Calculated properties

Ni2Al3 in P-3m1, #164, (01-12) cleavage, D5_13-type, Ni/Al termination on both fracture surfaces, cut across a 1.83 Å interplanar gap; r²SCAN (remark: the indices depend on the axes' setting, which may be turned 180° about c from the usual one); broken-bond density 47.2 per nm²; longitudinal elastic constant normal to the plane 296 GPa
VAl3 in I4/mmm, cleavage on the (101) plane, D022 structure, cut between atomic planes 0.85 Å apart, with Al outermost on both sides; r²SCAN; broken-bond density 59.1 per nm²; longitudinal elastic constant normal to the plane 259 GPa
hafnium in P63/mmc, #194, (10-10) cleavage, fracture between adjacent planes of atoms initially 1.84 Å apart; r²SCAN; broken-bond density 37.3 per nm²; longitudinal elastic constant normal to the plane 198 GPa